Computed values

* K₂LiScP₂ (Pccm, #49): HSEsol net moment 0.0 μB/atom